Mg2Cu [Fddd] was studied in r2SCAN, where its smallest copper–copper separation d_min equals 2.60 angstrom and its nearest-neighbour bond length d(Mg–Cu) equals 2.69 angstrom.